Compound; Symmetry; System; Method; Remark; Result
fluorinated anatase TiO2(101), with 5.2 terminal F and 5.2 bridging F per nm², after replacing 5.2 O per nm² by 2 F each; -; 1.16 nm² cell; HSE06//r2SCAN+rVV10; a rebuilt layer, which a real surface needn't reach; shift of the vacuum level from the unmodified surface (against the potential deep in the slab) 0.02 eV
w-AlN; -; S_N center, 0 charge state, S = 1/2, symmetry close to Cs; r2SCAN on HSE06 geometries; -; "net spin on all the Al atoms 0.63 electrons; net spin on all the N atoms 0.37 electrons; net spin on all the S atoms 0.00 electrons"
gaseous VCpF⁻; -; quintet, anion of: (cyclopentadienyl)fluorovanadium; r2SCAN-D4//ωB97X-D3(BJ); "the triplet is spin-contaminated, so the true gap may differ much; a ground state's spin is unsure; the ion is at best metastable"; electronic energy of the triplet relative to the quintet 0.16 eV
zinc-blende ZnS(110) with 1 H2S per top Zn (⅓ dissociated into SH and H); -; "Zn atom (in C2H5Zn; bonded to C, and to 3 S of the surface) of the adsorbed product of the step S-H* + ZnEt2 → S-ZnEt* + C2H6, at a coverage of 0.82/nm²"; HSE06 ΔSCF on r2SCAN+rVV10 geometries; "its lab check passed, but had no case like this; the surface is metastable, as it has a lower form; the product may have lower forms"; core-level Zn 2p3/2 binding-energy shift (relative to the substrate's own line) -0.71 eV
MgO; Fm-3m; (Ti_Mg + V_Mg) complex, charge +1, spin 1/2, about Cs symmetry, nucleus: Ti with 6 O at 1.87 to 2.11 Å, part of the defect, 4.57 Å from the atom with the most spin; HSE06 hybrid DFT; "not checked against measurements; HSE06, which gave the structure, may spread the hole too far"; "quadrupole coupling eQVzz/h of ⁴⁷Ti -15.5 MHz; field-gradient asymmetry η 0.21"
Si2Cl6* dissociation to 2 SiCl3* on TaSi2(10-12) (Si-terminated) with a preadsorbed N(CH3)2 coverage of 2.6 nm⁻²; -; cell cross-section 1.53 nm^2; rev-vdW-DF2; "this method missed its lab check on clean surfaces' barriers; a lower path, on which other bonds change too, may exist; only an estimate, as no saddle converged"; "activation barrier from the adsorbed reactant 1.36 eV; energy of the transition state relative to the gas-phase reactant 0.67 eV; energy of the transition state less that on the clean surface, both relative to the gas 0.58 eV"
a-InGaZnO4 at a low density of 5.24 g/cm³; -; "Ga atom (bonded to 5 O; to 4 O without the defect; 3.96 Å from the defect) at an O vacancy holding two H (charge 0; as two H on metals; the missing O was bonded to 1 In, 1 Ga and 1 Zn; nearest metals Ga at 1.7 Å, Zn at 2.0 Å, In at 2.6 Å, Zn at 3.0 Å and In at 3.6 Å)"; LAK on r2SCAN geometries; "such values missed their lab check; a learned potential made the glass; includes a lasting rearrangement of the glass; the sign means little, as η is near 1"; quadrupole coupling C_Q of ⁷¹Ga -22.9 MHz
BAs; F-43m; Ge_B substitutional defect at a 90° Shockley partial with As core, Burgers vector 1/6⟨112⟩, line along ⟨110⟩, glide plane (111), core structure: glide set, with the double-period reconstruction, one defect per 13.5 Å of line; r2SCAN meta-GGA; -; "distance from Ge to its nearest atom (at the core, charge -1) 2.31 Å; Löwdin charge of Ge (at the core, charge -1) 0.17 e; distance of its best site from the core's centre (charge -1) 0.3 Å; excess Voronoi volume of its best site in the clean core (charge -1) 1.9 %"
wz-Al0.67Sc0.33N:Zn,Hf with 4.17% Zn and 4.17% Hf as percentages of all cation sites; -; unstressed, one Al28Sc16Hf2Zn2N48 SQS, uniform polarity inversion across the flat-layer hexagonal state; r2SCAN+rVV10; -; "mean travel of the anions relative to the cations 1.014 Å; effective charge of an anion over its travel -3.04 e"
β-Si3N4(0001) carrying 6.0 nm⁻² NH2 and 6.0 nm⁻² NH, NH2-to-F exchanged at 4.0 nm⁻²; -; one impact of a neutral 50 eV Ar atom, incident along the normal, aimed at a point 0.1 Å from the highest Si atom, on a line that passes 0.54 Å from H 0.8 Å above the top and 0.95 Å from N at the top, slab at 0 K; r2SCAN molecular dynamics; one trajectory, not a mean; "greatest recoil energy of any of the slab's N atoms 11.25 eV; greatest recoil energy of any of the slab's H atoms 5.88 eV; greatest recoil energy of any of the slab's F atoms 1.96 eV"
structurally amorphous Ti48Si12O40; -; rapidly cooled from the liquid state; DFT (PBEsol); a learned potential made the glass; density of states at the Fermi level 0.54 states/(eV atom)
4H-SiC(0001):OH (1 OH per top Si); -; gain peak (mostly the O-H stretch of weakly hydrogen-bonded OH bonded to Si) in the infrared difference spectrum (after less before, reacting groups only, field normal to the surface, 20 cm-1 line width) of the step O-H* + HfCl4 → O-HfCl3* + HCl, supercell cross-section 1.0 nm²; r2SCAN+rVV10; "an idealized termination; the product may have lower forms"; harmonic wavenumber 3673 cm-1
the reactant complex of the gas-phase protolysis Al(CH3O)2Cl + CH3OH → Al(CH3O)3 + HCl; -; singlet; r2SCAN-D4//ωB97X-D3(BJ); not checked against measurements; enthalpy at 298 K relative to the separated reactants -111.8 kJ/mol
insertion Si(CH3)4(g) + SiCl2(g) → CH3Si(CH3)2SiCl2CH3(g); -; -; r2SCAN-D4//ωB97X-D3(BJ); -; reaction enthalpy at 298 K -167.9 kJ/mol
surface obtained by adding 12.6 Cl atoms per nm² to bare Al(100); -; recoil ejection of AlCl from the surface, kick along the outward normal to the group fragment of 1 Al and 1 Cl as a whole with ligands that it shared with its neighbours, which has 4 Al-Al and 1 Cl-Al bonds to the surface and whose Al lies 3.74 Å below the highest atom, 1.27 nm² cell at 0 K, one trajectory after a recoil of 5.922 eV; r2SCAN molecular dynamics; -; "magnetic moment within the fragment of 1 Al and 1 Cl's atomic spheres (at 13.66 fs) 0.00 μB; magnetic moment within the fragment of 1 Al and 1 Cl's atomic spheres (at 27.33 fs) 0.00 μB; magnetic moment within the fragment of 1 Al and 1 Cl's atomic spheres (at 40.22 fs) 0.00 μB; magnetic moment within the fragment of 1 Al and 1 Cl's atomic spheres (at 59.1 fs) 0.00 μB; magnetic moment within the fragment of 1 Al and 1 Cl's atomic spheres (at 74.43 fs) 0.00 μB; magnetic moment within the fragment of 1 Al and 1 Cl's atomic spheres (at 94.52 fs) 0.00 μB"
hydroxylated (0001) surface of α-Al2O3 with a bridging OH density of 15.3 nm⁻²; -; "surface O atom (bonded to H and 2 Al, and to Al of the adsorbate; donating 2 H bonds to O; level with the adsorbate-free surface's top heavy atom; one of 2 alike) beside the adsorbed product of the step O-AlMe2* → O-Al(CH2)* + CH4 (earlier: AlMe3 monomer binds at O-H and loses Me as CH4), at a coverage of 0.73/nm²"; r2SCAN+rVV10; the product may have lower forms; "bond length O-H 0.98 Å; shortest bond length O-Al 1.84 Å; longest bond length O-Al 2.11 Å; bond length O-Al (to the adsorbate) 1.90 Å; shortest hydrogen-bond length from H to its acceptor (donated to O) 1.98 Å"